Simulation summary

PBEsol run on CoPtAl2 in Pmc21, (010) surface, 10.3 Å film finished: surface formation energy = 2.16 J/m²
PET-OMAD-S (machine-learned potential) run on PdNiGe in P4/nmm, no. 129, (100) surface, 5.5 Å film finished: surface formation energy = 1.70 J/m²
LDA run on ordered Sn0.5Si0.5O2 in P-421m, no. 113, (001) surface, 11.9 Å film finished: surface formation energy = 2.87 J/m²
EAM (force field) run on B33 ZrNi, (001) surface, 6.1 Å film finished: surface formation energy = 2.03 J/m²
SevenNet-0 (machine-learned potential) run on orthorhombic TiNiSi in Pnma, no. 62, (001) surface, 7.0 Å film finished: surface formation energy = 2.09 J/m²
PBE run on copper diphosphide in P21/c, no. 14, (001) surface, 3.5 Å film finished: surface formation energy = 0.79 J/m²
r2SCAN run on potassium chloride, (110) surface, 11.3 Å film finished: surface formation energy = 0.30 J/m² [experimental value: KCl (Fm-3m): mean surface energy 0.11 J/m² (298 K)]
r2SCAN run on ordered Ga0.5Al0.5P in P3m1, no. 156, (11-20) surface, 9.6 Å film finished: surface formation energy = 0.88 J/m²
LDA run on orthorhombic Cu2GeSe3 in Imm2, (010) surface, 11.9 Å film (remark: doubtful: it includes the strain energy of another functional's geometry) finished: surface formation energy = 0.41 J/m²
BLYP run on Ti2PtNiGe2 in R3m, (11-20) surface, 8.1 Å film (remark: doubtful: it includes the strain energy of another functional's geometry) finished: surface formation energy = 1.69 J/m²
LDA run on half-Heusler ZrNiSn in F-43m, (110) surface, 8.6 Å film finished: surface formation energy = 2.24 J/m²
MACE-MPA-0 (machine-learned potential) run on PtPdSi2 in Pmc21, no. 26, (010) surface, 17.8 Å film finished: surface formation energy = 1.75 J/m²
MACE-MPA-0 (machine-learned potential) run on LaCuOSe in P4/nmm, (100) surface, 6.0 Å film finished: surface formation energy = 0.80 J/m²
rev-vdW-DF2 run on Ir2P in Fm-3m, (111) surface, 16.1 Å film (remark: doubtful: it includes the strain energy of another functional's geometry) finished: surface formation energy = 2.20 J/m²
MACE-MPA-0+D3(BJ) (machine-learned potential) run on corundum-type indium oxide, (0001) surface, 9.7 Å film finished: surface formation energy = 1.45 J/m²
PBEsol run on InBP2 in R3m, (11-20) surface, 5.4 Å film finished: surface formation energy = 0.23 J/m²
optB88-vdW run on FeCo2 in P-3m1, no. 164, (0001) surface, 6.2 Å film (remark: doubtful: it includes the strain energy of another functional's geometry) finished: surface formation energy = 2.33 J/m²
MACE-MPA-0 (machine-learned potential) run on In3P2Sb in I-4m2, no. 119, (100) surface, 8.6 Å film finished: surface formation energy = 0.45 J/m²
LDA run on titanium dioxide(B) in C2/m, no. 12, (001) surface, 12.7 Å film (remark: doubtful: it includes the strain energy of another functional's geometry) finished: surface formation energy = 0.80 J/m² [experimental value: TiO2 (rutile, P42/mnm): mean surface energy 2.2 J/m² (calorimetry)]
EAM (force field) run on NiCu2 in Fm-3m, no. 225, (110) surface, 9.4 Å film finished: surface formation energy = 1.96 J/m²
r2SCAN run on Ag2In in R-3m, no. 166, (11-20) surface, 6.3 Å film (remark: doubtful: it includes the strain energy of another functional's geometry) finished: surface formation energy = 0.65 J/m²
PBE run on PbSnSe2 in P4/nmm, (100) surface, 6.5 Å film finished: surface formation energy = 0.35 J/m²
r2SCAN run on Li2PdAl in F-43m, (110) surface, 4.3 Å film (remark: doubtful: it includes the strain energy of another functional's geometry) finished: surface formation energy = 0.86 J/m²
rSCAN run on rock-salt lithium hydride, (110) surface, 4.2 Å film (remark: doubtful: it includes the strain energy of another functional's geometry) finished: surface formation energy = 0.83 J/m²